First-principles data

Crystal & Case & Theory & Remark & Result \\
\hline
isolated slab with 3 metal-atom layers built from bulk P21/c ZrO$_{2}$ in the ($\bar{1}$11) orientation & with 4 adsorbed H$_{2}$O per face in a 44 Å² surface unit cell & r²SCAN+rVV10 & the same calculation in HSE06 missed its lab check; some molecules are loosely bound and turn easily; sensitive to the arrangement of H; the k-mesh can miss a band edge & ionisation energy (from the bulk band edge, face with the higher vacuum level) 6.56 eV; ionisation energy (from the bulk band edge, face with the lower vacuum level) 5.64 eV \\
free-standing (010) slab of antipolar orthorhombic (Pbca) Hf$_{0.5}$Zr$_{0.5}$O$_{2}$ with 5 cation layers & Miller indices referred to a 10.0 × 5.2 × 5.1 Å cell, alternating Hf and Zr planes, clean surface & r²SCAN+rVV10 & not checked against measurements; the k-mesh can miss a band edge & ionisation energy (face with the higher vacuum level) 8.31 eV; ionisation energy (face with the lower vacuum level) 7.43 eV; electron affinity (face with the higher vacuum level) 4.78 eV; electron affinity (face with the lower vacuum level) 3.89 eV; computed band gap (counting any surface states) 3.53 eV \\
free-standing (211) slab of antipolar orthorhombic (Pbca) HfO$_{2}$ with 5 cation layers & hkl for a 10.0 × 5.2 × 5.0 Å cell, ε$_{biax}$ = -1.5%, bare & one-shot HSE06 on r²SCAN+rVV10 orbitals and geometries & this method missed its lab check; the k-mesh can miss a band edge & ionisation energy (from the bulk band edge, mean of both faces) 8.51 eV \\